Computed values

Q: What does r²SCAN give for BaHfN₂ (space group No. 129) (at T = 300 K)?
A: The median free path of the heat carriers is 14 nm, the median group velocity of heat-carrying phonons is 2.2 km/s and the κ-weighted median phonon relaxation time is 7.7 ps.